fluorite magnesium fluoride was studied in DFT-r2SCAN (remark: doubtful: it includes the strain energy of another functional's geometry), where its E − E(Pa3̄) equals 94.23 meV per atom.
rhombohedral Sc₃GaO₆ in R3, No. 146 ((0001) in-plane biaxial strain of -0.5%) was studied in GW (G0W0@PBE), where its theoretical direct band gap equals 6.630 eV.